DFT-LDA gives the (110) ordered W0.2Mo0.8 surface (space group I4/m, #87) (thickness t = 4.9 Å) a calculated E_gap of 0.0 eV.
PBE+D3(BJ) predicts that the (100) ordered Ge0.5Si0.5O2 surface (space group Pmn21, #31) (thickness t = 8.4 Å) has a calculated E_gap of 1.0 eV.
GGA-PBE gives the (10-10) AlCu surface (space group R-3m, #166) (thickness t = 4.0 Å) a calculated E_gap of 0.0 eV. In experiments on bulk AlCu (C2/m), the band gap is 0 eV (metallic, no gap).
GGA-PBE predicts that the (010) GeSc surface (space group Cmcm, #63) (thickness t = 10.1 Å) has a calculated E_gap of 0.0 eV.